Simulation summary

[r²SCAN] Co2VIn [Fm-3m]: net magnetic moment μ = 0.5 μB per atom
[r2SCANh] Cu1 Ga14 N16 Ta1 [Pmm2]: net magnetic moment μ = 0.0 μB per atom
[HSE06] NaY15In15AsO48 [P1]: net magnetic moment μ = 0.0 μB per atom
[r²SCAN] Ge6 Rh1 Y2 [Cmce]: net magnetic moment μ = 0.0 μB per atom
[r²SCAN] Cl1 Cu1 Ru2 S2 [I4/mmm]: net magnetic moment μ = 0.0 μB per atom
[r²SCAN] Nd1 Rh6 Sb4 [P-6m2] (remark: 4f moments left out): net magnetic moment μ = 0.0 μB per atom
[r²SCAN] D8m W5Si3: net magnetic moment μ = 0.0 μB per atom
[r²SCAN] Ir2 Mn1 [Cm]: net magnetic moment μ = 0.0 μB per atom
[r2SCAN+rVV10] Sb2 Sc5 Te2 [Cmce]: net magnetic moment μ = 0.0 μB per atom
[r²SCAN] Be5 Co4 Ge1 [R-3m]: net magnetic moment μ = 0.0 μB per atom
[r²SCAN] O9 Rh2 Te3 [P6_3/m]: net magnetic moment μ = 0.0 μB per atom
[PBEsol] CsYHf2Zr2N6 [P-3m1]: net magnetic moment μ = 0.0 μB per atom